compound & symmetry & system & theory & remark & result \\
\hline
Ca6NiPd2In3 & Cmmm, orthorhombic & - & HISS & - & average volume per atom 25 Å³ per atom \\
CsRbHCl & R3m, rhombohedral & - & WC & - & formation energy per atom -1.1 eV atom⁻¹ \\
K4InBr5 & I4/m, tetragonal & - & r²SCAN & - & ε_∞ (isotropic average) 2.967; mean long-wavelength refractive index 1.722; signed birefringence (n_ε − n_ω) 0.073 \\
In2Ga2SbAs3 & R3m & - & GGA-PBEsol & - & polycrystalline shear modulus in the Voigt-Reuss-Hill approximation 29.72 GPa; modulus of elasticity (Hill average) 75.88 GPa; elastic stiffness constant C11 100.6 GPa; elastic stiffness constant C12 37.14 GPa; elastic stiffness constant C13 30.64 GPa; elastic stiffness constant C33 111.7 GPa \\
BaPtZn2Sn & I4mm, tetragonal & - & GGA-PBEsol & without LO-TO splitting & top zone-centre optical mode 172 cm⁻¹ \\
CaRh2GaSi & I4mm, tetragonal & - & HSE & - & average volume per atom 17 Å³ per atom \\
Ta3In & P4/mmm, tetragonal & +2.4% biaxial strain in the (100) plane & PET-MAD-S 1.6 (machine-learned potential) & - & average volume per atom 19 Å³ per atom \\
MgCdHg2Te4 & Cm & - & HSE & - & calculated lowest direct band-gap energy E_dir 0.802 eV \\
Ti2Pt2Ni2InAl & P-4m2, tetragonal & at 3 GPa & GGA-PBEsol & - & average volume per atom 14 Å³ per atom \\
Ti3Mo2Pt & P4/mmm, tetragonal & at 4 GPa & EAM (force field) & without LO-TO splitting & top zone-centre optical mode 258 cm⁻¹ \\
Sc2CrN3 & C2/m, monoclinic & - & optPBE-vdW & - & largest atomic spin magnetic moment 2.583 μ_B \\
Mg2H2O3 & P-3m1, trigonal & -3% uniaxial strain along [11-20] & PET-OMAD-S+D3(BJ) (machine-learned potential) & - & lowest Γ-point phonon frequency excluding acoustic modes (imaginary reported as negative) -49.32 cm⁻¹ \\
K3Pr2YS6 & C2/m & - & HSE & - & magnetization M 0.3 μB per atom \\
BaRu2S4O2 & C2, monoclinic & - & HSE & doubtful & calculated lowest direct band-gap energy E_dir 0.542 eV \\
HfCr2SiC4 & P3m1, trigonal & - & r²SCAN & - & lowest Γ-point phonon frequency excluding acoustic modes (imaginary reported as negative) 85.49 cm⁻¹ \\
AuInSn & P4/nmm, tetragonal & - & GGA-PBEsol & - & bulk modulus 75 GPa \\